When an O dangling bond (backed by two Al) near the interface of amorphous Al$_{2}$O$_{3}$ on monolayer WSe$_{2}$ (1.3 Å into the amorphous Al2O3 from interface 1, total charge 0, reaction: O-H → bare O + H on a nearby anion) is calculated with HSE06+D3(BJ) (remark: one path at one site in one model; may include a change elsewhere in the stack; not checked against measurements), the E$_{a}$,fwd is 0.58 eV, the reverse energy barrier is 0.50 eV and the ΔE$_{rxn}$ is 0.08 eV.
When gaseous SnCl2(py) (name: dichloro(pyridine)tin) is calculated with G0W0@ωB97X-D3(BJ)//ωB97X-D3(BJ) (remark: not checked against measurements), the ionization energy of occupied level 20, counted from the highest, degenerate levels grouped is 25.3 eV, the ionization energy of occupied level 21, counted from the highest, degenerate levels grouped is 26.3 eV and the ionization energy of occupied level 22, counted from the highest, degenerate levels grouped is 30.4 eV.
We ran DD-PBE0 on HSE06 geometries on a substitutional Ge atom complexed with a substitutional Mg atom (Ge$_{\mathrm{C}}$–Mg$_{\mathrm{C}}$) in diamond (C) (charge -1, spin 1/2, about Cs symmetry, nucleus: Mg with 9 C at 1.81 to 2.22 Å and 1 Ge at 2.25 Å, part of the defect, 1.81 Å from the atom with the most spin) (remark: the isotropic part lacks core polarization) and found that its isotropic HFCC of magnesium-25 is 4.49 MHz and its b(²⁵Mg) = (A∥ − a)/2 is -1.82 MHz.
When an ordered monolayer of the phosphonic acid C11H26NO3P (R-PO(OH)2 → RPO3H* + ½ H2, R = 11-aminoundecyl) on bare Ir(111) surface (4.49 molecules/nm², 2 per cell) is calculated with rev-vdW-DF2 (remark: this kind of calculation missed its lab check; such changes were mostly too negative), the WF shift vs. uncoated substrate is -2.56 eV.
When SiHCl$_{3}$* → SiHCl$_{2}$* + Cl* (MnP-type RhSi(011), b < a < c, Si-terminated, precovered with 12.6 Si nm⁻²) (in-plane cell area 1.58 nm²) is calculated with harmonic transition-state theory on RPBE//rev-vdW-DF2 (remark: the search may have missed a lower arrangement of the layer; the saddle is mainly another motion than the bond's breaking; the reactant is unbound in this method, so this means little), the log10 k$_{fwd}$ (s⁻¹) at 200 °C is 4.3, the log10 k$_{fwd}$ (s⁻¹) at 300 °C is 5.7 and the log10 k$_{fwd}$ (s⁻¹) at 400 °C is 6.7.
We ran harmonic transition-state theory on RPBE//rev-vdW-DF2 on the reaction Rh(EtCp)(cod)* → Rh(cyclo[C(CHCH3)CHCHCHCH])(cod)* + H* on Rh(111) precovered with 5.7 NH per nm² (1.57 nm² cell, cod: 1,5-cyclooctadiene) (remark: may be too fast, as any rise to the separated fragments isn't counted; the reactant is unbound in this method, so this means little) and found that its log10 k$_{fwd}$ (s⁻¹) at 200 °C is -8.5, its log10 k$_{fwd}$ (s⁻¹) at 300 °C is -4.7 and its log10 k$_{fwd}$ (s⁻¹) at 400 °C is -2.0.
We ran PBEsol ΔSCF on r²SCAN+rVV10 geometries on a Mo atom (in ClMoO2; bonded to 2 O and Cl, and to Ag of the surface) of the adsorbed product of the step MoO2Cl2 → MoO2Cl* + Cl* on bare Ag(111) (coverage 0.87 per nm²) (remark: its lab check passed, but had no case like this; its calibration, in a metal, may not carry over; the product may have lower forms; less sure for a transition metal in a compound) and found that its Mo 3d5/2 binding energy (referenced to the Fermi level, calibrated to one measured line) is 229.50 eV.
When an O atom (neighbours Zn at 1.91 Å (which has 4 O), Zn at 1.99 Å (4 O), In at 2.09 Å (5 O), Zn at 2.13 Å (6 O); 3.18 Å from the defect) at an O vacancy holding one H (charge +1; as H on metal; the missing O was bonded to 1 In and 3 Zn; nearest metals Zn at 2.0 Å, In at 2.2 Å, Zn at 2.3 Å, In at 3.0 Å and Zn at 3.1 Å) in a-InZnO (In:Zn = 1:1) is calculated with DFT-r2SCAN (remark: such values missed their lab check; a learned potential made the glass; includes a lasting rearrangement of the glass; the sign means little, as η is near 1), the ¹⁷O quadrupole coupling C_Q (eQV_zz/h) is 1.67 MHz and the asymmetry η$_{Q}$ of the quadrupole coupling tensor is 0.89.
We ran r²SCAN+rVV10 on polar orthorhombic (Pca21) Hf0.5Zr0.5O2 with Ag on 6.25% of the cation sites and compensating vacancies on 4.69% of the O sites (stress-free, one quasi-random Hf15Zr15Ag2O61 cell, uniform polarization reversal with oxygen crossing the cation planes, through Pbcm) (remark: this method missed its lab check; real films switch at far lower fields) and found that its intrinsic coercive field for forward switching, from the steepest slope of the energy path is 20.8 MV/cm and its E$_{c}$,int from the path's maximum slope, backward direction is 17.0 MV/cm.
When the band of the S-H stretch of weakly hydrogen-bonded SH2 bonded to Zn (the lower in wavenumber of 2 such; one mode per cell) at the reacting site before the step S-H* + MoO2Cl2 → S-MoO2Cl* + HCl on one-third dissociated H$_{2}$S monolayer on zinc-blende ZnS(110) (one molecule per surface Zn, fragments SH and H) (in-plane cell area of 1.2 nm²) is calculated with r²SCAN+rVV10 (remark: not checked against measurements), the surface-normal component of the infrared intensity per cell is 1.4 km/mol.
When an As dangling bond (backed by three Ga) near the interface of HfO$_{2}$ on GaAs(110) (1.3 Å into the GaAs from interface 1, the upper (110) face of GaAs against HfO2, total charge +1, reaction: As-H + H in a bond of the channel → bare As + H2) is calculated with DFT-HSE06 (remark: one path at one site in one model; the bonds that change differ from those named; not checked against measurements), the E$_{a}$,fwd is 1.95 eV.
We ran harmonic transition-state theory on RPBE//rev-vdW-DF2 on CH$_{3}$CHCH$_{2}$(ads) → CH$_{3}$CHCH(ads) + H(ads) on Al-terminated NiAl(100) and found that its log10 k$_{fwd}$ (s⁻¹) at 200 °C is 1.1, its log10 k$_{fwd}$ (s⁻¹) at 300 °C is 3.3, its log10 k$_{fwd}$ (s⁻¹) at 400 °C is 4.8, its log10 of the reverse rate constant in s⁻¹ at 300 °C, per site at unit coverages is 4.6 and its log₁₀ of the surface reaction probability per collision from the gas phase at 300 °C is -5.7.
When an O-for-C substitution complexed with a Ti-for-Si substitution (O$_{\mathrm{C}}$–Ti$_{\mathrm{Si}}$) in 4H-SiC (4H polytype, charge -1, spin 1/2, on the hexagonal site of C and the quasi-cubic site of Si, about Cs symmetry, nucleus: Si with 3 C at 1.88 to 1.93 Å and 1 Ti at 2.61 Å, 2.61 Å from the atom with the most spin) is calculated with r²SCAN on HSE06 geometries (remark: the isotropic part lacks core polarization), the A$_{iso}$(²⁹Si) is 95.0 MHz and the ²⁹Si anisotropic HFCC A$_{aniso}$ (A∥ = A$_{iso}$ + 2A_aniso) is 6.66 MHz.
When bulk CdTe (F-43m) in which 6.25% of the cadmium sites are occupied by aluminum (impurity density 9.0×10²⁰ cm⁻³) (neutral dopants in a periodic supercell, lattice constants fixed at the undoped r2SCAN+rVV10 values, without SOC) is calculated with LAK on r²SCAN geometries (remark: not checked against measurements), the rigid-band E$_{F}$ − E$_{CBM}$ of the pure host at equal electron concentration is 1.097 eV and the density of states at the Fermi energy for a rigid-band model of the pristine host with equal electron density is 5e+21 per eV per cm³.
When Ni in an interstitial position (Ni$_{\mathrm{i}}$) in alpha-Al$_{2}$O$_{3}$ (net spin moment: 1 μB for charge +3, 2 μB for charge +2) is calculated with DFT-HSE06, the (3+/2+) CTL above the VBM is 0.57 eV and the (3+/2+) CTL below the CBM is 7.54 eV.
We ran LAK on r²SCAN geometries on an O atom (bonded to 2 In and 2 Zn; 3.69 Å from the defect) at interstitial H (charge -1; as H on metal; nearest metals Ga at 1.7 Å, Zn at 1.8 Å, Zn at 2.3 Å, Ga at 2.4 Å and Ga at 3.5 Å) in amorphous In-Ga-Zn oxide (In:Ga:Zn = 1:1:2) (remark: such values missed their lab check; a learned potential made the glass; usually not the lowest form at this charge) and found that its ¹⁷O quadrupole coupling C_Q (eQV_zz/h) is 1.78 MHz.
When a C atom (bonded to 2 H, O and C) of intact adsorbed EtOH on AlN(0001) with 75% F coverage relative to the top-layer Al sites (areal coverage of 1.00 per square nanometer) is calculated with r²SCAN+rVV10 (remark: the slab has an unscreened polarization field; a bond of the surface opens), the C-H bond length (min) is 1.08 angstrom, the longest C–H bond length is 1.09 angstrom, the C-O bond distance is 1.48 angstrom, the C-C bond distance is 1.50 angstrom and the z coordinate relative to the highest non-hydrogen atom of the slab without adsorbate is 1.4 angstrom.
We ran r²SCAN+rVV10//rev-vdW-DF2 on the reaction cyclo[CH2CH2CH2CHCH]* → cyclo[CH2CH2CHCHCH]* + H* on Mo/N-terminated β-Mo2N(001) (remark: not checked against measurements) and found that its reaction energy at infinite separation of the adsorbed species is -0.42 eV.
When a free-standing [10$\bar{1}$0] nanowire (d = 0.97 nm) of NbSi$_{2}$ (P6$_{2}$22) (42 atoms/cell, cell formula Nb$_{14}$Si$_{28}$, 300 K, I ∥ wire axis, site-projected within atomic spheres) is calculated with DFT-r2SCAN, the ballistic conductance projected onto the under-coordinated atoms, normalised to the total is 82.0 %.
We ran HISS on an O vacancy with added Cl near the interface of amorphous HfO$_{2}$ on monolayer MoS$_{2}$ (at a depth of 1.1 Å in amorphous HfO$_{2}$ from interface 1) (remark: one site in one model; the defect moves or rebonds away from this site; a lower structure may be missing; not checked against measurements) and found that its ΔE of passivation with a Cl$_{2}$ molecular reference at E$_{F}$ = E$_{midgap}$(1L MoS$_{2}$), negative = exothermic is -0.46 eV and its passivation reaction energy (negative if exothermic) from HCl, releasing 1/2 H2 (Fermi level at mid-gap of monolayer MoS2) is 0.56 eV.
When gaseous Cr(CO)4(NH3) (name: amminetetracarbonylchromium) is calculated with binary-encounter-Bethe (BEB) theory on Hartree-Fock orbitals with an ωB97M-V threshold (remark: not checked against measurements; its ionization threshold is unsure), the peak electron-impact TICS is 17.3 Å² and the electron kinetic energy at the ionisation cross-section peak (E$_{peak}$) is 95 eV.
When In randomly substituted for Si in CoSi$_{2}$ (Fm$\bar{3}$m) (2.9 defects per 100 lattice sites, i.e. 4% of the Si sublattice) is calculated with DFT-PBEsol, the ρ is 5.31 g/cm3 and the ΔV/V$_{0}$ vs. the defect-free crystal with equal site count (uncertainty ≥ 0.5 percentage points) is 2.3 %.
When Os on Ga's site in zinc-blende GaP (F-43m) (net spin 1 μB at charge 0 and 2 μB at charge -1) is calculated with DFT-HSE06 (remark: the spin is unsure), the (0/-) CTL above the VBM is 1.52 eV and the (0/-) CTL below the CBM is 0.74 eV.
We ran ωB97X-D3(BJ) on an intermediate of the gas-phase ligand exchange Hf(N(CH3)2)4 + Al(CH3)2Cl → Hf(N(CH3)2)3Cl + Al(N(CH3)2)(CH3)2 (singlet state, old and new bonds both present) and found that its Hf–N distance (bond broken in the reaction) is 2.25 angstrom, its Mayer bond order of the reaction's scissile Hf–N bond is 0.56, its Al–Cl distance (bond broken in the reaction) is 2.26 angstrom, its Mayer bond order of the reaction's scissile Al–Cl bond is 0.70, its d(Hf–Cl) for the bond formed by the reaction is 2.72 angstrom and its Mayer bond order of the new Hf–Cl bond made by the reaction is 0.43.
We ran r²SCAN+rVV10 on a shorted capacitor of polar (Pca21) Hf0.5Zr0.5O2 (001) between Ti-ended TiN(111) electrodes (8 cation planes thick, ordered alloy, rock-salt TiN strained to fit the film, abrupt single-domain model, polarization counted from cubic fluorite, with 1/2 H added for each outermost cation at its top interface, polarized away from the top interface, at the interface that the polarization points toward) (remark: not checked against measurements; the film became distorted at an interface; the film reconstructed here) and found that its interlayer spacing between the last cation layer of the film and the first electrode layer is 2.63 angstrom, its intralayer buckling of the electrode's 1st layer is 0.22 angstrom, its σ$_{Bader}$ (electrode half next to the interface) is 5.87 e/nm², its average net Bader charge of the outermost O in the film is -1.41 e and its Δz$_{max}$ of the film's O beyond its outermost cations is 1.53 angstrom.
We ran DFT-HSE06 on Sn on In's site next to a vacancy of In in CuAu-I ordered InGaAs2 (P-4m2) (an ordered alloy, in its lowest form at each charge) (remark: not checked against measurements) and found that its lowest eigenvalue of the elastic dipole tensor in charge state -1, with the Fermi level at the VBM (positive for lattice expansion) is -17.1 eV, its intermediate principal component of the defect elastic dipole in charge state -1, Fermi energy at the valence-band maximum, positive for a defect that expands the host is -8.9 eV and its largest principal elastic dipole component, q = -1, Fermi level referenced to and set at the VBM (positive sign for lattice dilation) is -5.9 eV.
We ran HSE06-D3(BJ)//r²SCAN+rVV10 on the reaction Zr(NMe2)2* + F* + HNMe2(g) → Zr(NMe2)3* + HF(g) at a top Zr atom (originally bonded to 6 F) on a-ZrF$_{4}$ (surface area of 1.39 nm² per cell) (remark: not checked against measurements; a state may be metastable; one site of one small amorphous model) and found that its ligand uptake energy (negative = exothermic) is 1.16 eV.
When a C-for-N substitution complexed with a N vacancy (C$_{\mathrm{N}}$–V$_{\mathrm{N}}$) in Si$_{2}$N$_{2}$O (Cmc2$_{1}$) (ground-state structure at each charge state q) is calculated with DD-r²SCAN (remark: the pair may not be bound; not checked against measurements), the ΔV$_{rel}$ (q = -2, E$_{F}$ = E$_{V}$) is 8.2 Å3, the relaxation volume ΔV$_{rel}$ of the -2 charge state, Fermi energy at the conduction band edge is -12.1 Å3, the biaxial strain coefficient of the formation energy ((001) plane, tensile strain positive) in charge state -2, Fermi energy at the valence-band maximum is 57 meV/% and the linear coefficient of E$_{f}$(ε) for uniaxial stress in the [100] direction, ε > 0 in tension, charge state -2, ε$_{F}$ at the VBM is -51 meV/%.
When an In atom (bonded to 4 O at 2.03 to 2.12 Å; 3.4 Å from the defect's centre; 5.6 Å into the amorphous InGaZnO4 from the other interface) at an O vacancy (charge +2; 6.3 Å into the amorphous InGaZnO4 from the interface) in a stack of HfO$_{2}$ on InGaZnO$_{4}$ (both amorphous) is calculated with PBEsol ΔSCF on HSE06 geometries (remark: atoms' shifts narrowly missed their lab check; one small model of the interface; includes a wider rearrangement of the stack; atoms move off their sites), the In 3d core-electron binding energy shift (ΔCEBE), zeroed at the interior average of the amorphous InGaZnO$_{4}$ film without the defect is 0.85 eV, the initial-state term of the In 3d XPS chemical shift, measured from the mean peak position within the amorphous InGaZnO$_{4}$ layer of the model without the defect is 0.96 eV and the final-state term in ΔE$_{B}$(In 3d), taking the interior mean of the defect-free amorphous InGaZnO$_{4}$ as zero is -0.11 eV.
When the reaction cyclo[CCCHCHCH]* → CCHCHCHC* on Mo(110) precovered with 10.7 O per nm² (1.12 nm² cell) is calculated with r²SCAN+rVV10//rev-vdW-DF2 (remark: the same calculation in rev-vdW-DF2 missed its lab check on clean surfaces' barriers; the layer rearranges into a higher form than its reference, and a lower one may exist; the layer has a lower arrangement that the search missed), the reverse activation barrier from the adsorbed product is 1.26 eV.
When the wet chemical oxidation of the Si-Si bond of Si(SiH$_{3}$)(OH)$_{2}$-SiH$_{3}$ (Si cluster model) with aqueous H$_{2}$O$_{2}$ (stepwise oxidation mechanism, 6 additional explicit waters, etchant concentration 1 mol/L) is calculated with PBE0-D3(BJ)/SMD//B3LYP-D4 (remark: this method missed its lab check; the change with temperature is unreliable), the log₁₀(k$_{TST}$/s⁻¹) per bond (80 °C, [etchant] = 1 M) is 0.2.
We ran rev-vdW-DF2 on a 7-layer stack of H-MoTe2 in AbA BcB CaC AbA BcB CaC AbA stacking (sites lettered from the bottom, anions in capitals) (remark: not checked against measurements; sensitive to the choice of valence shells) and found that its interlayer binding energy E$_{b}$ per interface is 22.88 meV Å⁻².